Calculated properties

PBEsol gives Co2PdSe4 [P1] (Cm order) a density of states within about 0.4 eV of the Fermi level of 0.744 states/eV per atom and an energy relative to the C2/m order of 35.80 meV/atom.
PBEsol gives cobalt copper selenide (Co₄CuSe₈) [F4̄3m] (under uniaxial strain of +1.2% in the [001] direction) a density of states within about 0.4 eV of the Fermi level of 0.546 states/eV per atom, an energy relative to the unstrained cell of 0.449 meV/atom and a uniaxial stress, positive in tension of 0.713 GPa.
TM gives ordered PbTe₀.₅Se₀.₅ [Ima2] (cell parameters taken from In₂TeSe) a density of states within about 0.4 eV of the Fermi level of 0.331 states/eV per atom.
PBEsol gives titanium cobalt germanide (TiCo₄Ge₆) [I4̄2m] (remark: doubtful: the average over energy may be far from the value at the Fermi level itself, and can even change the other way) a density of states within about 0.4 eV of the Fermi level of 0.609 states/eV per atom.
rSCAN predicts that PbSi5C3Ge3 [P3m1] has a density of states within about 0.4 eV of the Fermi level of 0.192 states/eV per atom.
MS1 gives the Mn-Pd-Ag compound MnPd₃Ag₄ [Immm] (spin-unpolarized) a density of states within about 0.4 eV of the Fermi level of 1.032 states/eV per atom.
PBEsol gives chromium indium telluride (CrInTe₄) [P2/m] (-4.5% uniaxial deformation along [010], cell otherwise fixed) a density of states within about 0.4 eV of the Fermi level of 0.517 states/eV per atom, a largest spin moment on one atom of 2.460 μB and a uniaxial stress, positive in tension of -2.865 GPa.
r2SCAN-L gives the Zr-Sc-Ru compound ZrScRu [Pmmm] a density of states within about 0.4 eV of the Fermi level of 0.831 states/eV per atom.